Computed values

When Pb2TiSnO6 (P4mm) is calculated with DFT-r2SCAN, the mean electron mass is 0.83 m_e.
When MgCdAl4O8 (F-43m) is calculated with DFT-PBEsol, the mean electron mass is 0.34 m_e.
We ran LAK on α-quartz silica ((0001) biaxial strain, ε = -0.5%) and found that its mean electron mass is 0.48 m_e. In the lab, SiO2 (amorphous) shows an electron mass of 0.5 m_e (film, tunnelling effective mass, thermally grown thin oxide, Fowler-Nordheim tunnelling).
When Si$_6$Ge$_5$Sn (Cm) (shear strain of +1.5% between the [010] and [100] directions) is calculated with DFT-PBE (remark: doubtful: the gap is so narrow that the bands may be inverted), the mean electron mass is 0.07 m_e.
We ran AM05 on Zn$_6$SSe$_5$ (P3m1) and found that its mean electron mass is 0.12 m_e.
When Ag$_4$WO$_4$ (I4/mmm) is calculated with DFT (LDA), the mean electron mass is 0.26 m_e.
When ordered AlSe$_{0.75}$S$_{0.25}$ (P3m1) is calculated with rVV10, the mean electron mass is 0.48 m_e.
We ran DFT-PBEsol on T1-phase NaNbO3 (Cmcm) (-4.5% biaxial strain in the (001) plane, other dimensions held) and found that its mean electron mass is 0.44 m_e.